DFT results

[MS1] thortveitite-type indium pyrosilicate: formation energy = -2.34 eV/atom